Simulation summary

Within vdW-DF-cx, rhombohedral PdAu (R$\bar{3}$m, rhombohedral) (+1% (0001) biaxial strain) is found to have a volume of 16 Å³ per atom. hexagonal FePt$_{9}$ (P$\bar{6}$m2, hexagonal) was studied in PET-OMat-S (machine-learned potential), where its volume equals 15 Å³ per atom. GaAl2P2As (Imm2) was studied in GFN1-xTB (tight binding), where its volume equals 22 Å³ per atom. ZnCdGa4Se8 (C2) was studied in PET-OMat-S+D3(BJ) (machine-learned potential), where its volume equals 25 Å³ per atom. orthorhombic In$_{2}$GaAlAs$_{4}$ (Fmm2, orthorhombic) was studied in GGA-PBE, where its volume equals 26 Å³ per atom. orthorhombic Ti$_{2}$WRu$_{3}$ (Cmmm, orthorhombic) (-0.5% uniaxial deformation along [100]) was studied in PET-MAD-S 1.6 (machine-learned potential), where its volume equals 15 Å³ per atom. Within vdW-DF-C09, hexagonal AlBNP (P$\bar{6}$m2, hexagonal) is found to have a volume of 14 Å³ per atom. GaAlAsSb (P3m1) (-1.5% biaxial strain in the (0001) plane) was studied in PBE+D3, where its volume equals 26 Å³ per atom.